GaNi₂SrSi [I4mm], with the lattice vectors of BaNi₂GaSi; PBE; mean distance to the closest neighbouring atom 2.549 Å; mean distance d_avg of the 22 nearest atoms from the Sr site 3.681 Å